DFT results

non-crystalline Zn0.53Sn0.26Ga0.21O1.365
functional: r²SCAN
remark: a learned potential made the glass
static dielectric constant: 13.571

non-crystalline Si0.6Al0.4OxNy (N/(N+O) = 0.33)
functional: r²SCAN
remark: a learned potential made the glass
static dielectric constant: 7.039

non-crystalline Al0.45Si0.28Zr0.15Sr0.12O1.655
functional: r²SCAN
remark: a learned potential made the glass
static dielectric constant: 8.782

non-crystalline Al0.6Ca0.4O1.3
functional: r²SCAN
remark: a learned potential made the glass
static dielectric constant: 9.649